When gaseous SnCl2(NH2) (name: amidodichlorotin) is calculated with binary-encounter-Bethe (BEB) theory on Hartree-Fock orbitals with an ωB97M-V threshold (remark: not checked against measurements), the total electron-impact ionization cross section at 10 eV is 0.120 Å², the total electron-impact ionization cross section at 12 eV is 0.384 Å², the total electron-impact ionization cross section at 15 eV is 1.85 Å², the total electron-impact ionization cross section at 20 eV is 4.84 Å², the total electron-impact ionization cross section at 30 eV is 8.75 Å² and the total electron-impact ionization cross section at 50 eV is 11.8 Å². We ran HSE06-D3(BJ)//r2SCAN+rVV10 on the etch step (*Si)SiCl3 + H(g) → *Si• + SiHCl3(g) (H• breaking the last Si-Si back bond) on Si(111) with one H on each top Si atom (surface area of 1.15 nm² per cell) (remark: not checked against measurements) and found that its reaction energy (from the separated reactants to the separated products) is -0.59 eV, its reaction energy (from the separated reactants to the adsorbed products, before desorption) is -1.06 eV and its desorption energy of the gaseous product is 0.47 eV. We ran rev-vdW-DF2 on the decomposition of adsorbed SiCl3N(C(CH3)(NCH3))(CH3) to adsorbed SiCl2N(C(CH3)(NCH3))(CH3) and adsorbed Cl over the Ni/Si-terminated (111) surface of NiSi (remark: this method missed its lab check; a lower, chelated state may have been missed) and found that its activation barrier from the adsorbed reactant is 0.78 eV. We ran r²SCAN on an O atom (bonded to 4 In; 3.27 Å from the defect) at an O vacancy holding one H (charge -1; as H on metal; the missing O was bonded to 1 In, 1 Ga and 1 Zn; nearest metals Zn at 1.9 Å, In at 2.2 Å, Ga at 2.4 Å, Ga at 3.0 Å and Ga at 3.4 Å) in amorphous multicomponent oxide with In, Ga and Zn cations in a mole ratio of 2:1:1 (remark: not checked against measurements; a learned potential made the glass; metals trap two of the electrons, and in HSE06 such forms are almost never as stable as charge +1; includes a lasting rearrangement of the glass; without the cell's charged background, about 0.2 eV higher per unit of positive charge; with the core hole its sign may differ) and found that its initial-state O 1s binding-energy shift (relative to its element's mean in the defect-free film) is 0.03 eV and its initial-state O 1s binding-energy shift (relative to the same atom without the defect) is 0.01 eV. When H3O⁺-mediated Si–C bond hydrolysis in Si(CH3)2(OH)–CH3 (low-k SiCOH cluster model) in aqueous solution (extra explicit waters: 3, etchant: 1 M, mechanism: direct (no adduct), path: alternative to the lowest found) is calculated with DLPNO-CCSD(T)/CBS//B3LYP-D4 plus ωB97M-V/SMD solvation (remark: this method missed its lab check; probably too high, as the hydronium must stay beside the bond), the Gibbs energy barrier at 25 °C (largest rise from the reactants or any minimum reached first) is 175.9 kJ/mol. When the fcc Cu(111) / fluorite AuAl2(110) junction (listed from the bottom up, matched at 14:3 surface cells, strained by up to 1.5%, each crystal's close-packed rows turned from the last one's by 4°) is calculated with r²SCAN (remark: an idealized interface), the interlayer spacing (between the lower Cu and the upper AuAl2) is 2.16 Å, the shortest Cu-Al distance (between the lower Cu and the upper AuAl2) is 2.48 Å and the shortest Cu-Au distance (between the lower Cu and the upper AuAl2) is 2.61 Å. When the reaction SiCl(OH)3(g) + e⁻ → Si(OH)3⁺(g) + Cl(g) + 2e⁻ is calculated with ωB97M-V//ωB97X-D3(BJ) (remark: not checked against measurements), the thermochemical threshold energy at 0 K is 11.75 eV. We ran r²SCAN on an In atom (bonded to 6 O; 3.73 Å from the defect) at an O vacancy holding two H (charge +2; as one H on metal and a hydroxyl; the missing O was bonded to 4 In; nearest metals In at 2.1 Å, In at 2.2 Å, In at 2.3 Å, In at 2.3 Å and In at 3.4 Å) in amorphous multicomponent oxide with In, Ga and Zn cations in a mole ratio of 10:1:1 (remark: not checked against measurements; a learned potential made the glass; without the cell's charged background, about 0.2 eV higher per unit of positive charge; with the core hole its sign may differ) and found that its initial-state In 1s binding-energy shift (relative to its element's mean in the defect-free film) is -0.15 eV and its initial-state In 1s binding-energy shift (relative to the same atom without the defect) is 0.40 eV. When F on O's site in wurtzite ZnO (P63mc) (charge +1, no free-carrier scattering, 1e20 defects/cm³) is calculated with r2SCAN + T-matrix and Boltzmann transport (remark: this method missed its lab check on dopants that give free carriers; the defect's scattering is probably a little low; the longest shear waves are probably too slow), the mean phonon-defect scattering rate (0.5 THz) is 0.0070 ns⁻¹ and the mean phonon-defect scattering rate (1 THz) is 0.11 ns⁻¹. When wurtzite Ga0.75Sc0.25N with Lu on 8.33% of the cation sites (stress-free, one quasi-random Ga32Sc12Lu4N48 cell) is calculated with r2SCAN+rVV10, the mean Born effective charge of N (perpendicular to c) is -2.81 e and the mean Born effective charge of N (along c) is -2.97 e. We ran r2SCAN+rVV10 on rescaled PBEsol geometries on a surface step running in the [011] direction on the (100) facet with aluminum termination of RuAl (Pm-3m, cubic) (unreconstructed, one layer high, from the vicinal (5 -1 1) surface with terraces 10.5 Å wide, second lowest-energy edge termination in PBEsol at midway chemical potentials, whose least coordinated atom is Al with 4 neighbours, with 1 more Al atom per period than the crystal and its terraces would have) (remark: such dipoles came out smaller than the few measured ones) and found that its step dipole moment per period (positive if it lowers the work function) is -0.694 D. We ran r2SCAN+rVV10 on the reaction Zn* + 2 F* + HI(g) → Zn vacancy + ZnFI(g) + HF(g) at a top Zn atom (originally bonded to 5 F) on (110) surface of ZnF2 (surface area of 1.65 nm² per cell) (remark: this method missed its lab check on which materials etch) and found that its overall reaction energy per atom removed is 3.09 eV.